DFT results

Crystal, Symmetry, Case, Functional, Remark, Result
VNiGe, P21/m, "(110) surface, 11.3 Å film", r²SCAN, -, mean nearest-neighbour (NN) spacing 2.409 Å; distance between the top and bottom atomic planes of the slab 10.84 Å; shortest nearest-neighbor distance 2.344 Å
Zr2TaSe6, P-1, "Br_Se (next to 2 Ta and 1 Zr), on 1 of 24 sublattice sites", rVV10, -, average DOS within approximately ±0.4 eV of the Fermi level 0.330 states/eV per atom
W3Cr2N5, P-6m2, "neutral V_W (site 1 of 2), 40-atom simulation cell", GGA-PBEsol, -, average DOS within approximately ±0.4 eV of the Fermi level 0.603 states/eV per atom
low-pressure Mg3BN3, -, "Te_B, on 1 of 6 sublattice sites", rMS-RPBEl, -, M_tot per cell 1 μ_B; largest atomic spin magnetic moment 0.236 μ_B
Mg3RuO6, R-3, "Fe_Ru (site 2 of 2), on 1 of 4 sublattice sites", HSE, "doubtful: the average over energy may be far from the value at the Fermi level itself, and can even change the other way", average DOS within approximately ±0.4 eV of the Fermi level 0.051 states/eV per atom
LaCr2P2, I4/mmm, "(101) surface, 3.6 Å film", r²SCAN, doubtful, surface formation energy 1.12 J m-2
(110) Pd4AuZn5 surface, P4/mmm, 4.1 Å thin film, r²SCAN, -, mean nearest-neighbour (NN) spacing 2.618 Å; distance between the top and bottom atomic planes of the slab 2.382 Å; shortest nearest-neighbor distance 2.604 Å
Mg4IrPtSn2, P-6m2, "Mn substituting for Ir, 1 in 4", r²SCAN, -, a-axis length 4.584 Å; cell parameter along the c axis 8.578 Å; mean dopant–neighbour distance over the 11 closest atoms 2.914 Å; per-atom volume change ΔV/V_0 0.947 %
SC16 GaAs, Pa-3, "N_As, on 1 of 16 sublattice sites", r²SCAN, -, a-axis length 6.877 Å; mean dopant–neighbour distance over the 4 closest atoms 2.058 Å; per-atom volume change ΔV/V_0 -3.699 %
Co2AuSi4, R-3m, "Ge substituting for Si (10-fold site), 1 in 16", LDA, doubtful: it includes the strain energy of another functional's geometry, substitution energy E_sub 0.76 eV
WCo3Al2, P4/mmm, "(101) surface, 7.9 Å film", optB88-vdW, -, WF 4.07 eV
ordered Cs0.625Na0.375Te, Cm, -, PET-OMat-S+D3(BJ) (machine-learned potential), -, modulus of rigidity (Hill average) 5.13 GPa; Young's modulus (Voigt–Reuss–Hill average) 13.76 GPa; maximum phonon frequency at Γ (simulation cell) 178.1 cm-1; Hill-averaged Poisson ratio 0.340; longitudinal sound speed in the polycrystalline material 2.164 km/s; transverse elastic wave velocity in the polycrystal 1.065 km/s
NbRuRhAl, -, "(110) thin film, thickness ~8 Å, Cu replacing the outermost Al atoms", GGA-PBEsol, -, mean nearest-neighbour (NN) spacing 2.554 Å; thickness t measured between outermost atomic centres 6.627 Å; separation between a replacement atom and the closest atom in the rest of the thin film 2.626 Å
RhPt3, I4/mmm, "Au substituting for Rh, 1 in 8", mBEEF, doubtful: it includes the strain energy of another functional's geometry, substitution energy E_sub 0.58 eV
Pt3Pd13, Amm2, "neutral V_Pd (site 7 of 7), supercell size: 32 atoms, chemical potential limit: Pt-rich", SOGGA11, doubtful: it includes the strain energy of another functional's geometry, energy of formation 1.00 eV
PtPdTe4, C2/m, -, r²SCAN, -, average DOS within approximately ±0.4 eV of the Fermi level 0.412 states/eV per atom
ZrTeS4, C2/m, -, HSE06+D3, -, atomic volume 24.2 Å^3/atom
SrAu2Zn2, I4/mmm, "(100) surface, 8.4 Å film", SevenNet-0 (machine-learned potential), -, surface formation energy 0.63 J m-2
Sr3NbFe2O9, P-3m1, -, HSE, -, largest atomic spin magnetic moment 3.998 μ_B
(110) ZrTi3Nb3 surface, P21/m, 7.7 Å thin film, HSE, -, average DOS within approximately ±0.2 eV of the Fermi level 0.857 states/eV per atom
CoI2O6, P21, -, PET-OMat-S (machine-learned potential), -, atomic volume 15.5 Å^3/atom
Mn3Co5Ni2, P4/mmm, -, PET-OMat-S (machine-learned potential), not the ground state, second-order elastic constant C44 128.7 GPa; Hill-averaged Poisson ratio 0.095
RbCrCl3, C2/c, -, r2SCAN+rVV10, not the ground state, largest atomic spin magnetic moment 3.576 μ_B
Hg3STe2, I-4m2, -, Stillinger-Weber (force field), -, second-order elastic constant C44 20.20 GPa; Hill-averaged Poisson ratio 0.351; longitudinal sound speed in the polycrystalline material 2.958 km/s; transverse elastic wave velocity in the polycrystal 1.418 km/s; Θ_D (elastic) 151.8 K
langasite-type Pb3Mn3P2TeO14, -, "N_P, on 1 of 4 sublattice sites", PBEsol+DMFT, not the ground state, long-time d-shell moment in the paramagnet (maximum over sites) 4.842 μ_B; maximum instantaneous local moment of a d shell 4.858 μ_B
(100) Mn3Co4Ga surface, I4/mmm, 4.0 Å thin film, GGA-PBEsol, -, surface formation energy 2.65 J m-2
(11-20) FrNbF6 surface, R-3, 12.2 Å thin film, HSE, -, calculated E_gap 7.43 eV
Au3Ag7In2, P3m1, "neutral Au_Ag (site 3 of 7), 48-atom supercell, elemental reference states", r²SCAN, -, energy of formation -0.20 eV
Cu2SnS2Se, Cm, "neutral Sn vacancy, 36-atom cell, from the pure elements", SOGGA, -, energy of formation 1.91 eV
Si2CGe, Pmm2, -, r2SCAN+SOC, -, average DOS within approximately ±0.4 eV of the Fermi level 0.088 states/eV per atom
Pt3Ag2, R-3m, -, HSE, doubtful: it includes the strain energy of another functional's geometry, ΔH_f -0.05 eV atom⁻¹
ordered CdSe0.875Te0.125, Pm, "neutral Te_Se (site 2 of 5), 32-atom supercell, elemental reference states", GGA-PBEsol, -, energy of formation 0.42 eV